First-principles data

rhombohedral TlFe3(SO4)2(OH)6 (R-3m) by r2SCAN+U -> field gradient Vzz (Tl) -8.80 ×10²¹ V/m², field gradient's asymmetry (Tl) 0.01, field gradient Vzz (Fe) 6.35 ×10²¹ V/m², field gradient's asymmetry (Fe) 0.32, field gradient Vzz (H) 3.89 ×10²¹ V/m², field gradient's asymmetry (H) 0.06
tetragonal Ba2SrAg3Bi4 (P-4m2) by r2SCAN+rVV10 -> reflectance (450 nm) 46 %, reflectance (550 nm) 42 %, reflectance (633 nm) 41 %, reflectance (650 nm) 40 %
monoclinic K3CuZn2F9 (C2/m) by r2SCAN+U -> field gradient Vzz (Cu) 29.5 ×10²¹ V/m², field gradient's asymmetry (Cu) 0.02, quadrupole coupling size (Cu) 157 MHz, highest NQR line (Cu) 78.3 MHz, field gradient Vzz (Zn) 1.44 ×10²¹ V/m², field gradient's asymmetry (Zn) 0.08
monoclinic Tm2Te4O11 (C2/c) by r2SCAN shifted to the HSE06 gap -> refractive index at long wavelengths 2.09, electronic permittivity 4.38, refractive index at 589 nm 2.15, birefringence at long wavelengths 0.238, birefringence at 589 nm 0.265, Abbe number 27